Calculated properties

According to hybrid DFT (HSE06), orthorhombic Ba$_{2}$Y$_{2}$O$_{5}$ in Ima2 has an energy of formation of -3.19 eV/atom.
At the DFT (r2SCAN) level, tetragonal BaNa$_{2}$Y in P4/mmm shows an energy of formation of 0.29 eV/atom.